First-principles data

θ-Al2Cu [I4/mcm], Mn substituting for Cu, 25% Mn
functional: PBEsol+DMFT
largest lasting moment of a d shell in the paramagnet: 1.690 μB
largest instantaneous moment of a d shell: 2.433 μB

monoclinic V5S8 (pentavanadium octasulfide) [C2/m], Cr_V (site 3 of 3), 1 of 10 replaced
functional: PBEsol+DMFT
largest lasting moment of a d shell in the paramagnet: 1.892 μB
largest instantaneous moment of a d shell: 2.438 μB

monoclinic CrTi3C3N [Cm]
functional: PBEsol+DMFT
largest lasting moment of a d shell in the paramagnet: 1.989 μB
largest instantaneous moment of a d shell: 2.569 μB

tetragonal YCoSb2 [P4/nmm], (100) slab, film 8.5 angstroms in thickness
functional: PBEsol+DMFT
largest lasting moment of a d shell in the paramagnet: 0.497 μB
largest instantaneous moment of a d shell: 1.456 μB
mass enhancement of the quasiparticles: 1.641

hexagonal Ni2Ge (dinickel germanide) [P63/mmc], Cr_Ge, 16.7% Cr doping
functional: PBEsol+DMFT
largest lasting moment of a d shell in the paramagnet: 3.669 μB
largest instantaneous moment of a d shell: 3.880 μB

rhombohedral Co3Ge2 [R-3m], (10-11) slab, film 8.3 angstroms in thickness
functional: PBEsol+DMFT
largest lasting moment of a d shell in the paramagnet: 0.860 μB
largest instantaneous moment of a d shell: 1.575 μB
mass enhancement of the quasiparticles: 1.892

L12 PtNi3 [Pm-3m]
functional: PBEsol+DMFT
largest lasting moment of a d shell in the paramagnet: 0.321 μB
largest instantaneous moment of a d shell: 1.056 μB

tetragonal CoIn6 [P4/mmm]
functional: PBEsol+DMFT
largest lasting moment of a d shell in the paramagnet: 0.312 μB
largest instantaneous moment of a d shell: 1.434 μB
mass enhancement of the quasiparticles: 1.290

CuNiO2, (100)-cut slab, slab thickness of about 7 Å, indexed in the ordered cell, Cu atoms nearest the surface replaced with Li
functional: PBEsol+DMFT
largest lasting moment of a d shell in the paramagnet: 1.688 μB
largest instantaneous moment of a d shell: 1.768 μB

tetragonal Mn3PtN [P-4m2]
functional: PBEsol+DMFT
largest lasting moment of a d shell in the paramagnet: 3.562 μB
largest instantaneous moment of a d shell: 3.734 μB

tetragonal CaRhCoP2 [I-4m2], (100) slab, film 5.8 angstroms in thickness
functional: PBEsol+DMFT
largest lasting moment of a d shell in the paramagnet: 0.150 μB
largest instantaneous moment of a d shell: 1.372 μB
mass enhancement of the quasiparticles: 1.172

hexagonal YFe6Si6 [P6/mmm]
functional: PBEsol+DMFT
largest lasting moment of a d shell in the paramagnet: 0.918 μB
largest instantaneous moment of a d shell: 1.902 μB
mass enhancement of the quasiparticles: 2.274